DFT results

GGA-PBEsol gives a neutral Zr-on-Ti antisite (site 1 of 2) in ZrTi3Si8 (space group Cm) (24-atom cell) an average outward relaxation of the first-neighbor shell around the defect of 0.051 Å and a largest displacement of a host atom of 0.066 Å.
GGA-PBEsol gives Hg_In in InCu3O2 (space group R-3m, No. 166) (substitution level 1/4) (remark: doubtful) a density of states within about 0.4 eV of the Fermi energy of 0.160 states/eV per atom.
revPBE predicts that PtCoO2 (space group R-3m) has a density of states within about 0.4 eV of the Fermi energy of 0.217 states/eV per atom.
GGA-PBE predicts that SnSiO4 (space group C2, No. 5) has a mean interatomic distance between tin and its 4 nearest neighbouring atoms of 1.967 Å.
Stillinger-Weber (force field) predicts that Zn3CdS2SeTe (space group Cm, No. 8) has a transverse wave speed cT in a polycrystalline solid of 2.599 km s⁻¹ and a θD^el of 300.1 K.
PBE+D3(BJ) gives HfZrBr8 (space group P2, No. 3) a calculated bandgap of 2.78 eV.
rev-vdW-DF2 predicts that Ni2GeSi (001) (space group P2_1/m, No. 11) (film 17.0 angstroms in thickness) has a work function of 4.67 eV.
HSE06@PBE gives a slab model of the (10-10) surface of ZnTe (thickness ~7 Å, Se replacing the outermost Te atoms) a calculated bandgap of 2.76 eV.